Calculated properties

Task: estimate the PBEsol result for TiTaRuCo in Pmmm.
Answer: density of states within about 0.4 eV of the Fermi level 0.850 states/eV per atom, spin polarisation near the Fermi level 10.99 % and largest spin moment on one atom 1.239 μB

Q: What does HSE12s give for B<sub>N</sub> in Sc<sub>4</sub>NS in C2/m (1 in 6)?
A: The density of states within about 0.4 eV of the Fermi level is 0.491 states/eV per atom.

Task: estimate the r2SCAN result for v<sub>Pt</sub><sup>×</sup> (site 4 of 5) in TiFePt<sub>14</sub> in P4/mmm (32-atom cell, from the pure elements).
Answer: formation energy 1.18 eV

Task: estimate the r2SCAN+SOC result for LaPd<sub>8</sub>In<sub>2</sub> (010) in P-1 (18.5 Å film).
Answer: work function 4.53 eV

Task: estimate the r2SCAN result for the (100) surface of In3GaP4 in I-42m (14.4 Å film).
Answer: electron affinity 4.08 eV

Task: estimate the r2SCAN result for PdPt<sub>3</sub>Cu<sub>4</sub> in Im-3m.
Answer: energy of mixing from PdCu and PtCu in the Pm-3m structure -9.565 meV/atom

Q: What does PBEsol give for scandium digermanide (100) in Cmcm (7.7 Å film)?
A: The density of states within about 0.2 eV of the Fermi level is 0.576 states/eV per atom.

Q: What does PBEsol give for Rb<sub>8</sub>Na<sub>4</sub>Bi<sub>3</sub>As in Imm2?
A: The mean distance from As to its 3 nearest neighbours is 3.205 Å.

Q: What does PBEsol give for the (010) surface of SrCuMnTe3 in P21/m (4.1 Å film)?
A: The calculated band gap is 0.00 eV.

Task: estimate the HSE06 result for TaAg4 in I4/m.
Answer: density of states within about 0.4 eV of the Fermi level 0.549 states/eV per atom

Q: What does EAM (force field) give for Co<sub>2</sub>Pt<sub>3</sub>Ni<sub>4</sub> in C2/m?
A: The bulk modulus is 203 GPa.

Q: What does PBEsol+SOC give for the (010) surface of CuMoO4-III in P-1 (4.8 Å film) (remark: not the ground state)?
A: The electron affinity is 6.74 eV.